Nb5W4Mo (P4/mmm) / r²SCAN / elastic constant C33 385.2 GPa / elastic constant C44 51.49 GPa / Poisson's ratio (Hill average) 0.363 / longitudinal speed of sound in a polycrystal 5.108 km/s / transverse speed of sound in a polycrystal 2.369 km/s / elastic Debye temperature 310.1 K
AgAuK2Te2 (P-6m2) / GGA-PBEsol / elastic constant C33 25.49 GPa / elastic constant C44 10.97 GPa / Poisson's ratio (Hill average) 0.277 / longitudinal speed of sound in a polycrystal 2.964 km/s / transverse speed of sound in a polycrystal 1.647 km/s / elastic Debye temperature 174.3 K
Al6IrNi4Ru (I4mm) / GGA-PBEsol / elastic constant C33 249.4 GPa / elastic constant C44 132.1 GPa / Poisson's ratio (Hill average) 0.291 / longitudinal speed of sound in a polycrystal 6.369 km/s / transverse speed of sound in a polycrystal 3.457 km/s / elastic Debye temperature 497.1 K
AgRuNi2C (P4/mmm), on the lattice of MgRuNi2C / r²SCAN / elastic constant C33 507.9 GPa / elastic constant C44 68.84 GPa / largest spin moment on one atom 0.000 μB / Poisson's ratio (Hill average) 0.333 / longitudinal speed of sound in a polycrystal 6.137 km/s / transverse speed of sound in a polycrystal 3.070 km/s
AgOY3 (P4/mbm) / GGA-PBEsol / elastic constant C33 140.2 GPa / elastic constant C44 46.43 GPa / Poisson's ratio (Hill average) 0.276 / longitudinal speed of sound in a polycrystal 4.891 km/s / transverse speed of sound in a polycrystal 2.721 km/s / elastic Debye temperature 329.2 K
Co3CuNb2 (R-3m) / HSE / elastic constant C33 406.0 GPa / elastic constant C44 90.29 GPa / Poisson's ratio (Hill average) 0.294 / longitudinal speed of sound in a polycrystal 6.293 km/s / transverse speed of sound in a polycrystal 3.401 km/s / elastic Debye temperature 485.4 K
WRu4 (I4/m) / HSE / elastic constant C33 490.0 GPa / elastic constant C44 230.2 GPa / Poisson's ratio (Hill average) 0.284 / longitudinal speed of sound in a polycrystal 6.393 km/s / transverse speed of sound in a polycrystal 3.509 km/s / elastic Debye temperature 485.5 K
YLuLa2O6 (P-3m1) / GGA-PBEsol / elastic constant C33 150.8 GPa / elastic constant C44 29.12 GPa / median energy of the optical transitions 7.746 eV / Poisson's ratio (Hill average) 0.369 / longitudinal speed of sound in a polycrystal 4.834 km/s / transverse speed of sound in a polycrystal 2.200 km/s
AlHg2LiSe4 (I-4) / r²SCAN / elastic constant C33 57.05 GPa / elastic constant C44 21.81 GPa / Poisson's ratio (Hill average) 0.333 / longitudinal speed of sound in a polycrystal 3.336 km/s / transverse speed of sound in a polycrystal 1.670 km/s / elastic Debye temperature 187.9 K
AgIrRu4 (P3m1) / GGA-PBEsol / elastic constant C33 469.1 GPa / elastic constant C44 76.81 GPa / Poisson's ratio (Hill average) 0.302 / longitudinal speed of sound in a polycrystal 5.713 km/s / transverse speed of sound in a polycrystal 3.041 km/s / elastic Debye temperature 419.9 K
Br6MgSn (P312) / PBEsol+D3(BJ) / elastic constant C33 63.07 GPa / elastic constant C44 19.51 GPa / Poisson's ratio (Hill average) 0.293 / longitudinal speed of sound in a polycrystal 3.594 km/s / transverse speed of sound in a polycrystal 1.944 km/s / elastic Debye temperature 216.3 K
NbRh3 (P63/mmc) / GGA-PBEsol / elastic constant C33 541.9 GPa / elastic constant C44 127.7 GPa / Poisson's ratio (Hill average) 0.276 / longitudinal speed of sound in a polycrystal 6.401 km/s / transverse speed of sound in a polycrystal 3.560 km/s / elastic Debye temperature 487.2 K